DFT results

1. amorphous SiCN:H dielectric whose H atomic fraction is 39% (represented by Si₃₆N₂₂C₂₈H₅₄), reaction Si-CH3 + HBr → Si-Br + CH4 of one molecule with one Si-CH3 bond, final state of the reaction at one representative bond, initial d(Si–C) = 1.86 Å, attacked Si bound to 2 N + 2 C, leaving C to 3 H + 1 Si, initial angles to the bond at C = 110°, 110°, 113°: r²SCAN+rVV10 (remark: the glass is a bond-switching model) Bader charge of the attacked Si 2.92 e, Bader charge of the molecule's Br -0.73 e
2. organosilicate glass (SiCOH) with CH3/Si = 1 (Si₂₂C₂₂O₃₃H₆₆ model), reaction Si-O + H2O → Si-OH + H-O of one molecule with one Si-O bond, at one 1.65 Å bond picked for a low transition state and for a low product, with the attacked Si bonded to 3 O and 1 C, and the leaving O to 2 Si at an angle of 128° to the bond, with the molecule beside it, before it reacts: r²SCAN+rVV10 (remark: the glass is a bond-switching model) Bader charge of the attacked Si 3.14 e, Bader charge of the leaving O -1.64 e, Bader charge of the molecule's O -1.26 e, Bader charge of the transferred H 0.62 e
3. Hf₂Si₂O₅N₂ with an amorphous structure, reaction Si-O + H2O → Si-OH + H-O of one molecule with one Si-O bond, at one 1.59 Å bond picked as typical, with the attacked Si bonded to 4 O, and the leaving O to 1 Si and 1 Hf at an angle of 129° to the bond, before the molecule comes: r²SCAN+rVV10 (remark: a learned potential made the glass) Bader charge of the attacked Si 3.24 e, Bader charge of the leaving O -1.50 e
4. FSG (SiOF) with 7 at.% F (modeled as Si₃₆F₈O₆₈), reaction Si-F + NH3 → Si-NH2 + HF of one molecule with one Si-F bond, at one 1.58 Å bond picked as typical, with the attacked Si bonded to F at 1.58, O at 1.61, O at 1.61 and O at 1.61 Å, and the leaving F to 1 Si, in the product: r²SCAN+rVV10 (remark: the glass is a bond-switching model) Bader charge of the attacked Si 3.24 e, Bader charge of the molecule's N -1.66 e
5. silicon-rich hydrogenated amorphous silicon nitride (SiN:H) with 13% H (modelled as Si52N56H16), reaction Si-H + H2O → Si-OH + H2 of one molecule with one Si-H bond, at one 1.49 Å bond picked for a low transition state and for a low product, with the attacked Si bonded to 2 H and 2 N, and the leaving H to 1 Si, before the molecule comes: r²SCAN+rVV10 (remark: the glass is a bond-switching model) Bader charge of the attacked Si 2.90 e, Bader charge of the leaving H -0.68 e
6. methylated silica glass (SiCOH) with three Si atoms for every two methyl groups (simulation cell Si₂₇C₁₈O₄₅H₅₄), reaction Si-CH3 + H2O → Si-OH + CH4 of one molecule with one Si-CH3 bond, at one 1.83 Å bond picked for a low transition state, with the attacked Si bonded to 3 O and 1 C, and the leaving C to 3 H and 1 Si at angles of 111°, 111° and 111° to the bond, before the molecule comes: r²SCAN+rVV10 (remark: the glass is a bond-switching model) Bader charge of the attacked Si 3.15 e, Bader charge of the leaving C -0.69 e
7. methylated silica glass (SiCOH) with three Si atoms per methyl group (simulation cell Si₃₀C₁₀O₅₅H₃₀), reaction Si-CH3 + H2O → Si-OH + CH4 of one molecule with one Si-CH3 bond, at one 1.83 Å bond picked as typical, with the attacked Si bonded to O at 1.61, O at 1.63, O at 1.65 and C at 1.83 Å, and the leaving C to 3 H and 1 Si at angles of 110°, 111° and 112° to the bond, before the molecule comes: r²SCAN+rVV10 (remark: the glass is a bond-switching model) Bader charge of the attacked Si 3.14 e, Bader charge of the leaving C -0.79 e
8. organosilicate glass (SiCOH) with CH2 as a quarter of its bridges (modelled as Si32C16O48H32), reaction Si-C + H2O → Si-OH + H-C of one molecule with one Si-C bond, at one 1.86 Å bond picked as typical, with the attacked Si bonded to 2 O and 2 C, and the leaving C to 2 H and 2 Si at angles of 108°, 110° and 118° to the bond, before the molecule comes: r²SCAN+rVV10 (remark: the glass is a bond-switching model) Bader charge of the attacked Si 3.04 e, Bader charge of the leaving C -1.41 e
9. SiO₂ with an amorphous structure, reaction Si-O + NH3 → Si-NH2 + H-O of one molecule with one Si-O bond, one typical scissile bond of 1.63 Å in the bare host, first coordination shell of the Si to be attacked: 4 O, of the leaving O: 2 Si subtending 126°: r²SCAN+rVV10 (remark: a learned potential made the glass) Bader charge of the attacked Si 3.26 e, Bader charge of the leaving O -1.63 e
10. amorphous silicon oxycarbide with 9% C and no H (modelled as Si42C10O64), reaction Si-O + H2 → Si-H + H-O of one molecule with one Si-O bond, at one 1.61 Å bond picked as typical, with the attacked Si bonded to 4 O, and the leaving O to 2 Si at an angle of 121° to the bond, before the molecule comes: r²SCAN+rVV10 (remark: the glass is a bond-switching model) Bader charge of the attacked Si 3.25 e, Bader charge of the leaving O -1.62 e
11. MgSiO₃ with an amorphous structure, reaction Si-O + NH3 → Si-NH2 + H-O of one molecule with one Si-O bond, single typical site, bond length 1.63 Å, target Si coordination: 4 O, leaving O coordination: 2 Si, bond angle at O: 125°, molecule alongside but not yet reacted: r²SCAN+rVV10 (remark: a learned potential made the glass; other bonds change too) Bader charge of the attacked Si 3.23 e, Bader charge of the leaving O -1.65 e, Bader charge of the molecule's N -1.32 e, Bader charge of the transferred H 0.43 e
12. hydrogenated amorphous silicon carbide (SiC:H) with 42% H (modelled as Si40C44H60), reaction Si-CH3 + HF → Si-F + CH4 of one molecule with one Si-CH3 bond, at one 1.85 Å bond picked for a low transition state, with the attacked Si bonded to 4 C, and the leaving C to 3 H and 1 Si at angles of 105°, 111° and 116° to the bond, in the product: r²SCAN+rVV10 (remark: the glass is a bond-switching model) Bader charge of the attacked Si 2.92 e, Bader charge of the molecule's F -0.87 e
13. hydrogenated amorphous silicon nitride (SiN:H) with 20% H (modelled as Si44N62H26), reaction Si-H + H2S → Si-SH + H2 of one molecule with one Si-H bond, at one 1.48 Å bond picked as typical, with the attacked Si bonded to 1 H and 3 N, and the leaving H to 1 Si, before the molecule comes: r²SCAN+rVV10 (remark: the glass is a bond-switching model) Bader charge of the attacked Si 2.98 e, Bader charge of the leaving H -0.68 e
14. amorphous SiCN:H dielectric whose H atomic fraction is 21% (represented by Si₄₆N₃₂C₂₆H₂₈), reaction Si-C + H2O → Si-OH + H-C of one molecule with one Si-C bond, at one 1.91 Å bond picked for a low product, with the attacked Si bonded to 2 N and 2 C, and the leaving C to 1 H and 3 Si at angles of 84°, 114° and 122° to the bond, at the transition state: r²SCAN+rVV10 (remark: the glass is a bond-switching model) Bader charge of the attacked Si 2.99 e, Bader charge of the leaving C -1.95 e, Bader charge of the molecule's O -1.40 e, Bader charge of the transferred H 0.58 e
15. Si₂N₂O with an amorphous structure, reaction Si-N + H2 → Si-H + H-N of one molecule with one Si-N bond, at one 1.88 Å bond picked for a low transition state and for a low product, with the attacked Si bonded to 4 N, and the leaving N to 3 Si at angles of 89° and 156° to the bond, before the molecule comes: r²SCAN+rVV10 (remark: a learned potential made the glass) Bader charge of the attacked Si 3.02 e, Bader charge of the leaving N -2.24 e
16. phosphosilicate glass with one P to eight Si (modelled as Si32P4O74), reaction Si-O + HF → Si-F + H-O of one molecule with one Si-O bond, at one 1.63 Å bond picked for a low product, with the attacked Si bonded to 4 O, and the leaving O to 2 Si at an angle of 156° to the bond, at the transition state: r²SCAN+rVV10 (remark: the glass is a bond-switching model) Bader charge of the attacked Si 3.26 e, Bader charge of the leaving O -1.56 e, Bader charge of the molecule's F -0.81 e, Bader charge of the transferred H 0.68 e
17. a-SiBCN (8 at.% H, Si₂₈B₂₄N₅₄C₈H₁₀ supercell), reaction Si-N + HF → Si-F + H-N of one molecule with one Si-N bond, at one 1.67 Å bond picked as typical, with the attacked Si bonded to 3 N and 1 C, and the leaving N to 3 Si at angles of 124° and 140° to the bond, in the product: r²SCAN+rVV10 (remark: the glass is a bond-switching model; other bonds change too; the molecule falls apart with no barrier; the attacked bond doesn't fully break) Bader charge of the attacked Si 3.04 e, Bader charge of the leaving N -2.04 e, Bader charge of the molecule's F -0.89 e, Bader charge of the transferred H 0.45 e